First-principles data

K2AgCuCl6 in C2/m by r2SCAN+U+rVV10 -> nearest neighbours (Cu–Cl) 2.28 Å, nearest neighbours (Ag–Cl) 2.41 Å, nearest neighbours (K–Cl) 3.23 Å
cubic Pd6ScO8 in Fm-3m, #225 by DFT (r2SCAN) -> nearest neighbours (Pd–O) 2.00 Å, nearest neighbours (Sc–O) 2.24 Å
Rb2CuCr4O14·2H2O in P-1 by r2SCAN+U -> nearest neighbours (O–H) 0.98 Å, nearest neighbours (Cr–O) 1.59 Å, nearest neighbours (Cu–O) 1.94 Å, nearest neighbours (Rb–O) 2.85 Å
hexagonal Sc5Sn3Si in P63/mcm, #193 by DFT (r2SCAN) -> nearest neighbours (Sc–Si) 2.66 Å, nearest neighbours (Sc–Sn) 3.00 Å, nearest neighbours (Sc–Sc) 3.01 Å
half-Heusler UPtSn by DFT (r2SCAN) -> nearest neighbours (Pt–Sn) 2.89 Å, nearest neighbours (U–Pt) 2.89 Å
CrNi6Ag in P4/mmm by DFT (r2SCAN) -> nearest neighbours (Cr–Ni) 2.48 Å, nearest neighbours (Ni–Ni) 2.48 Å, nearest neighbours (Ni–Ag) 2.54 Å
Ba2AlSnTe5 in Cmc21 by r2SCAN+rVV10 -> nearest neighbours (Al–Te) 2.58 Å, nearest neighbours (Sn–Te) 2.87 Å, nearest neighbours (Ba–Te) 3.45 Å
As2OS2 in P-1 by r2SCAN+rVV10 -> nearest neighbours (As–O) 1.82 Å, nearest neighbours (As–S) 2.26 Å
monoclinic Sc4GeSbSe2 in P2/m, #10 by DFT (r2SCAN) -> nearest neighbours (Sc–Ge) 2.72 Å, nearest neighbours (Sc–Se) 2.76 Å, nearest neighbours (Sc–Sb) 2.84 Å
monoclinic LiTlIrF6 in C2/c, #15 by DFT (r2SCAN) -> nearest neighbours (Ir–F) 1.93 Å, nearest neighbours (Li–F) 1.98 Å, nearest neighbours (Tl–F) 2.72 Å
monoclinic RbK3As2O5 in Cm, #8 by DFT (r2SCAN) -> nearest neighbours (As–O) 1.73 Å, nearest neighbours (K–O) 2.60 Å, nearest neighbours (Rb–O) 2.88 Å
monoclinic SrLaCuGaO5 in Cm, #8 by r2SCAN+U -> nearest neighbours (Ga–O) 1.82 Å, nearest neighbours (Cu–O) 1.93 Å, nearest neighbours (La–O) 2.41 Å, nearest neighbours (Sr–O) 2.50 Å
C9H19O4PSi in P21 by r2SCAN+rVV10 -> nearest neighbours (H–O) 0.99 Å, nearest neighbours (H–C) 1.09 Å, nearest neighbours (C–C) 1.22 Å, nearest neighbours (C–O) 1.42 Å, nearest neighbours (P–O) 1.48 Å, nearest neighbours (Si–C) 1.84 Å
tetragonal TaNi2Zn in P4/mmm, #123 by DFT (r2SCAN) -> nearest neighbours (Ni–Zn) 2.49 Å, nearest neighbours (Ta–Ni) 2.67 Å
tetragonal Co2NiRh in I4/mmm, #139 by DFT (r2SCAN) -> nearest neighbours (Co–Ni) 2.55 Å, nearest neighbours (Co–Rh) 2.55 Å
orthorhombic Y2CoIrZn in Imm2, #44 by DFT (r2SCAN) -> nearest neighbours (Co–Ir) 2.42 Å, nearest neighbours (Co–Zn) 2.56 Å, nearest neighbours (Y–Co) 2.85 Å
orthorhombic CsPtGa in Cmme, #67 by r2SCAN+rVV10 -> nearest neighbours (Pt–Ga) 2.48 Å, nearest neighbours (Cs–Ga) 3.51 Å
tetragonal Ca3Ga2 in P4/mbm, #127 by DFT (r2SCAN) -> nearest neighbours (Ga–Ga) 2.70 Å, nearest neighbours (Ca–Ga) 3.19 Å
tetragonal Ti4FeCo5 in P4/mmm, #123 by DFT (r2SCAN) -> nearest neighbours (Fe–Co) 2.50 Å, nearest neighbours (Ti–Co) 2.57 Å
cubic MnNiRhIn in F-43m, #216 by DFT (r2SCAN) -> nearest neighbours (Mn–Ni) 2.67 Å, nearest neighbours (Mn–Rh) 2.67 Å, nearest neighbours (Ni–In) 2.67 Å
orthorhombic CdZn4Te4Se in Imm2, #44 by r2SCAN+rVV10 -> nearest neighbours (Zn–Se) 2.45 Å, nearest neighbours (Zn–Te) 2.63 Å, nearest neighbours (Cd–Se) 2.65 Å
C14H10Cl2O2 in P-1 by r2SCAN+rVV10 -> nearest neighbours (H–O) 0.98 Å, nearest neighbours (C–H) 1.08 Å, nearest neighbours (C–C) 1.39 Å, nearest neighbours (C–Cl) 1.74 Å
tetragonal NiPd4Pt3 in I4/mmm, #139 by DFT (r2SCAN) -> nearest neighbours (Ni–Pd) 2.70 Å, nearest neighbours (Pd–Pt) 2.70 Å, nearest neighbours (Pt–Pt) 2.74 Å
rhombohedral RbCd4As3 in R-3m, #166 by r2SCAN+rVV10 -> nearest neighbours (Cd–As) 2.65 Å, nearest neighbours (Rb–As) 3.50 Å
orthorhombic La3Pd3Zn8 in Immm, #71 by DFT (r2SCAN) -> nearest neighbours (Pd–Zn) 2.61 Å, nearest neighbours (Zn–Zn) 2.62 Å, nearest neighbours (La–Zn) 3.06 Å
trigonal LiPdRhF6 in P-31c, #163 by DFT (r2SCAN) -> nearest neighbours (Rh–F) 1.98 Å, nearest neighbours (Li–F) 2.00 Å, nearest neighbours (Pd–F) 2.18 Å
tetragonal BaEuCl2F2 in P4mm, #99 by DFT (r2SCAN) -> nearest neighbours (Eu–F) 2.53 Å, nearest neighbours (Ba–F) 2.63 Å, nearest neighbours (Eu–Cl) 3.07 Å
tetragonal V4Rh5Cu in P4/mmm, #123 by DFT (r2SCAN) -> nearest neighbours (V–Rh) 2.56 Å, nearest neighbours (Rh–Cu) 2.64 Å
C10H13CuN3O6 in P-1 by r2SCAN+rVV10 -> nearest neighbours (H–O) 0.98 Å, nearest neighbours (N–H) 1.02 Å, nearest neighbours (H–C) 1.08 Å, nearest neighbours (C–O) 1.25 Å, nearest neighbours (N–C) 1.28 Å, nearest neighbours (C–C) 1.38 Å
Ru2BrCl5 in Pmmn by r2SCAN+rVV10 -> nearest neighbours (Ru–Cl) 2.35 Å, nearest neighbours (Ru–Br) 2.48 Å
monoclinic CoSn in C2/m, #12 by DFT (r2SCAN) -> nearest neighbours (Co–Sn) 2.53 Å, nearest neighbours (Co–Co) 2.56 Å
orthorhombic Sc2Cu2Ga3 in Cmcm, #63 by DFT (r2SCAN) -> nearest neighbours (Ga–Ga) 2.40 Å, nearest neighbours (Cu–Ga) 2.41 Å, nearest neighbours (Sc–Ga) 2.85 Å